Calculated properties

1. (2/3 ML I + 1/3 ML H)/Si(111) under an applied strain of +0.5%: DFT-PBEsol ΔE of the grafting reaction -0.444 eV per site
2. C-face 3C-SiC(111) terminated with 2/3 ML CN and 1/3 ML Cl: DFT-PBEsol ΔE of the grafting reaction 0.959 eV per site
3. 1:1:1 Br/Cl/NC-terminated Si(111) surface (ε = +1%): DFT-PBEsol ΔE of the grafting reaction -0.544 eV per site
4. ⅔ F + ⅓ SH on Si(111): DFT-PBEsol ΔE of the grafting reaction -0.681 eV per site
5. (2/3 ML Sb + 1/3 ML H)/Ge(111) under an applied strain of +0.7%: DFT-PBEsol ΔE of the grafting reaction -0.382 eV per site